PBEsol ΔSCF on r²SCAN+rVV10 geometries predicts that a surface Hf atom (bonded to 3 F and 4 O; 2.7 Å below the surface's top heavy atom; one of 3 alike) of monoclinic HfO2(-111) fluorinated to 18.3 F atoms/nm² (remark: its lab check passed, but had no case like this; the surface is metastable, as it has a lower form; its calibration, in a metal, may not carry over; less sure for a transition metal in a compound) has a core-level Hf 4f7/2 binding energy (from the vacuum level, calibrated to one measured line) of 24.05 eV.

PBEsol ΔSCF on r²SCAN+rVV10 geometries predicts that a Hf atom (in C6H15HfN2; bonded to 2 N and C, and to 2 O of the surface) of the adsorbed product of the step O-Hf(NEtMe)3* → O-Hf(NEtMe)(NMeCHMe)* + HNEtMe (earlier: Hf(NEtMe)4 binds at O-H and loses NEtMe as HNEtMe) on α-cristobalite SiO2(101) with 4.9 single silanols per nm² (coverage 0.61 per nm²) (remark: its lab check passed, but had no case like this; its calibration, in a metal, may not carry over; the product may have lower forms; less sure for a transition metal in a compound) has a core-level Hf 4f7/2 binding energy (from the vacuum level of the adsorbate-free surface, calibrated to one measured line) of 20.62 eV.